Calculated properties

| Crystal | Space group | Case | Theory | Remark | Result |
|---|---|---|---|---|---|
| triclinic AgNiSO4F | P-1, No. 2 | neutral missing F atom (v_F), calculated in a cell of 32 atoms | GGA-PBEsol | doubtful: two programs disagree under PBEsol | net spin magnetization integrated over the cell 0.203 μB |
| AgInGeSe4 | I-4 | neutral In vacancy, 35-atom cell | GGA-PBEsol | doubtful: this method may have relaxed the cell to another structure than the given one | net spin magnetization integrated over the cell 0.467 μB; highest spin moment of any atom 0.072 μB |
| Cu2MnGaSe4 | I-42m | Ge substituting for Ga, 1 in 4 | HSE | - | net spin magnetization integrated over the cell 17 μB; highest spin moment of any atom 4.346 μB |
| monoclinic AgCNS | C2/c, No. 15 | Bi substitutional on S (Bi_S), on 1 of 8 sublattice sites | vdW-DF2 | - | net spin magnetization integrated over the cell 1 μB; highest spin moment of any atom 0.257 μB |
| huanzalaite (magnesium tungsten oxide) | - | Cu substitutional on Mg (Cu_Mg), on 1 of 4 sublattice sites | r2SCAN+D3(BJ)-ATM | - | net spin magnetization integrated over the cell 1 μB; highest spin moment of any atom 0.723 μB |
| orthorhombic Zn2AlNO2 | Cmc21, No. 36 | Cu substitutional on Zn (Cu_Zn), on 1 of 12 sublattice sites | SOGGA | - | net spin magnetization integrated over the cell 0.999 μB; highest spin moment of any atom 0.522 μB |
| Mg3CdO4 | Pmn21 | Cu substituting for Mg (site 2 of 2), 1 in 12 | r²SCAN | - | net spin magnetization integrated over the cell 1 μB; highest spin moment of any atom 0.687 μB |
| monoclinic Al2V2O7 | C2/c, No. 15 | neutral missing vanadium atom (Va_V), calculated in a cell of 44 atoms | mTASK | - | net spin magnetization integrated over the cell 3 μB; highest spin moment of any atom 1.058 μB |
| triclinic CdAl2S3Se | P1, No. 1 | neutral antisite Cd on the Al sublattice (Cd_Al) (site 1 of 2), calculated in a cell of 35 atoms | N12 | - | net spin magnetization integrated over the cell 1 μB; highest spin moment of any atom 0.154 μB |
| monoclinic CrSeI | P21/m, No. 11 | Sb substitutional on Se (Sb_Se), on 1 of 8 sublattice sites | LAK | - | net spin magnetization integrated over the cell 23 μB; highest spin moment of any atom 3.232 μB |
| Cs2TaOCl5 | I4mm | neutral Cs vacancy, 36-atom cell | SOGGA11 | - | net spin magnetization integrated over the cell 0.999 μB; highest spin moment of any atom 0.155 μB |
| rhombohedral In5Ga2As7 | R3m, No. 160 | neutral missing In atom (v_In) (site 2 of 5), calculated in a cell of 42 atoms | GGA-PBEsol | doubtful: it relaxed to a cell whose proportions differ from the given one's by over 8% | net spin magnetization integrated over the cell 0.706 μB; highest spin moment of any atom 0.061 μB |